First-principles data

With r2SCAN+rVV10, we obtain for the band of the rock of CH3 bonded to C (mixed with the twist of CH2 bonded to C and Mo; the higher in wavenumber of 2 such; one mode per cell) at the reacting site after the step O-MoCl4* + BEt3 → O-MoEtCl3* + BEt2Cl (earlier: MoCl5 binds at O-H and loses Cl as HCl) on α-cristobalite SiO2(101) with 4.9 single silanols per nm² (1.6 nm² cell) (remark: not checked against measurements; the product may have lower forms) an infrared intensity (per cell, field normal to the surface) of 0.0 km/mol.